Calculated properties

When lanthanum praseodymium nickel nitride (LaPrNiN2) [Pnma] is calculated with r²SCAN, the enthalpy of formation is -1.23 eV/atom. When As2O2S [P1] is calculated with r²SCAN+rVV10, the enthalpy of formation is -0.91 eV/atom. When magnesium tin antimonide (Mg6Sn2Sb) [P-3m1] is calculated with r²SCAN, the enthalpy of formation is -0.25 eV/atom. We ran r²SCAN on Cu6Cr3RhMo4O24 [P1] and found that its enthalpy of formation is -1.58 eV/atom.